Computed values

According to HSE06, Ta substituting for U in Ba2UMnO6 (Fm-3m) (1 in 4) (remark: doubtful) has a computed widest DOS gap near the Fermi level EF of 1.418 eV.
At the HSE06 level, the I_{Se} defect (site 1 of 2) in Pb7S2Se3Te2 (P-1) (1 out of 6) shows a computed widest DOS gap near the Fermi level EF of 0.898 eV and a computed HOMO-LUMO energy gap ΔEHL of 0.000 eV.
According to DD-r2SCANH, the neutral Al_{Sc} defect in AlGaSc2N4 (C2/m) (supercell of 32 atoms) has a computed widest DOS gap near the Fermi level EF of 2.756 eV and a computed HOMO-LUMO energy gap ΔEHL of 2.756 eV.
According to HSE06, the Cd_{Bi} defect in BiYK2S4 (P2/m) (1 out of 4) has a computed widest DOS gap near the Fermi level EF of 3.083 eV and a computed HOMO-LUMO energy gap ΔEHL of 0.000 eV.